Calculated properties

## LaB6 [Pm-3m], Zr substituting for La, 1 in 4
AM05 results
mean density of states in a window of roughly ±0.4 eV centred on E_F: 0.146 states/eV per atom

## cubic CaRh2 [Fd-3m], Ni-for-Rh substitution (NiRh), 1 out of 16
r2SCAN+rVV10 results
mean density of states in a window of roughly ±0.4 eV centred on E_F: 0.867 states/eV per atom

## tetragonal PdCoPt3Ni3 [P-4m2], Cu-for-Pt substitution (CuPt) (next to 4 Ni, 4 Pd and 4 Pt), 16.7% Cu doping
DFT (r2SCAN) results
mean density of states in a window of roughly ±0.4 eV centred on E_F: 0.907 states/eV per atom
spin polarization around the Fermi energy: -60.13 %
net spin magnetisation per cell: 11.31 μ_B
largest local magnetic moment (spin contribution): 2.200 μ_B

## body-centered cubic Nb, substitutional Zr impurity (ZrNb), 1 out of 32
DFT (LDA) results
mean density of states in a window of roughly ±0.4 eV centred on E_F: 1.417 states/eV per atom

## monoclinic GeSi4C4Sn [Cm], neutral Si-site vacancy (VSi) (site 3 of 4), 30 atoms/cell
DFT-PBEsol results
mean density of states in a window of roughly ±0.4 eV centred on E_F: 0.110 states/eV per atom

## monoclinic PtNiSi2 [Pm]
DFT-PBEsol results
mean density of states in a window of roughly ±0.4 eV centred on E_F: 0.280 states/eV per atom

## trigonal TiTaNbC3 [P3m1], neutral Ta-site vacancy (VTa), 24 atoms/cell
PBE+rVV10L results
mean density of states in a window of roughly ±0.4 eV centred on E_F: 0.285 states/eV per atom

## hexagonal SnGe [P63mc], neutral Sn-on-Ge antisite defect (SnGe), 36 atoms/cell
DFT (r2SCAN) results
mean density of states in a window of roughly ±0.4 eV centred on E_F: 0.046 states/eV per atom

## C49 TiSi2 [Cmcm]
SCAN results
mean density of states in a window of roughly ±0.4 eV centred on E_F: 0.260 states/eV per atom

## cubic Ta3Fe [Fm-3m]
DFT-PBE results
mean density of states in a window of roughly ±0.4 eV centred on E_F: 0.868 states/eV per atom
spin polarization around the Fermi energy: 0.09 %
largest local magnetic moment (spin contribution): 0.473 μ_B
Drude plasma energy ħω_p averaged over directions: 4.711 eV
⟨ρλ⟩ (orientational average): 10.96 10⁻¹⁶ Ω m²
ΔH_mix from the Im-3m end members Ta and Fe: 18.67 meV atom⁻¹

## tetragonal Nb5CN4 [I4/m], neutral N-site vacancy (VN), 30 atoms/cell
DFT (r2SCAN) results
mean density of states in a window of roughly ±0.4 eV centred on E_F: 0.372 states/eV per atom

## tetragonal ThCoSi3 [I4mm], neutral Co-site vacancy (VCo), 25 atoms/cell
DFT (r2SCAN) results
mean density of states in a window of roughly ±0.4 eV centred on E_F: 0.372 states/eV per atom

## Hf3TiC2N2 [R3m], neutral Hf vacancy (site 3 of 3), 32-atom cell
DFT (LDA) results
mean density of states in a window of roughly ±0.4 eV centred on E_F: 0.184 states/eV per atom

## hexagonal WN [P-6m2], P-for-N substitution (PN), 1 out of 18
DFT (r2SCAN) results
mean density of states in a window of roughly ±0.4 eV centred on E_F: 0.469 states/eV per atom

## HfTaB4 [Immm]
DFT-PBEsol results
mean density of states in a window of roughly ±0.4 eV centred on E_F: 0.226 states/eV per atom
G_VRH: 238.4 GPa
Young's modulus E in the Hill approximation: 562.4 GPa
max. Γ phonon freq. (computed cell): 825.4 cm⁻¹
Drude plasma energy ħω_p averaged over directions: 7.139 eV
⟨ρλ⟩ (orientational average): 9.233 10⁻¹⁶ Ω m²

## tetragonal Na2Al2SiGe [P4mm], Zr-for-Na substitution (ZrNa) (next to 4 Al, 4 Ge, 4 Na and 1 Si), 1 out of 8
DFT (LDA) results
mean density of states in a window of roughly ±0.4 eV centred on E_F: 0.309 states/eV per atom

## orthorhombic TiNbB2 [Amm2], neutral Ti-site vacancy (VTi), 28 atoms/cell
DFT (r2SCAN) results
remark: doubtful: the average over energy may be far from the value at the Fermi level itself, and can even change the other way
mean density of states in a window of roughly ±0.4 eV centred on E_F: 0.400 states/eV per atom

## hexagonal HfTaN2 [P-6m2], neutral N self-interstitial (N_i), 36 atoms/cell
SCAN results
mean density of states in a window of roughly ±0.4 eV centred on E_F: 0.284 states/eV per atom

## HfScW2Mo2 [Imm2]
SCAN results
mean density of states in a window of roughly ±0.4 eV centred on E_F: 0.761 states/eV per atom

## rhombohedral SiSn [R3m]
DFT-PBEsol results
mean density of states in a window of roughly ±0.4 eV centred on E_F: 0.107 states/eV per atom

## trigonal LiTi3S6 [P-3m1], neutral Ti-site vacancy (VTi) (site 1 of 2), 30 atoms/cell
PBE+D3(BJ) results
mean density of states in a window of roughly ±0.4 eV centred on E_F: 0.564 states/eV per atom

## cubic Laves phase Au2Bi, Cd-for-Au substitution (CdAu), 25% Cd doping
DFT-PBEsol results
mean density of states in a window of roughly ±0.4 eV centred on E_F: 0.326 states/eV per atom

## orthorhombic WMo [Pmm2]
DFT-PBEsol results
mean density of states in a window of roughly ±0.4 eV centred on E_F: 0.557 states/eV per atom

## TaWCo3Cu [R3m], neutral Cu-on-W antisite, 24-atom cell
DFT (LDA) results
mean density of states in a window of roughly ±0.4 eV centred on E_F: 1.217 states/eV per atom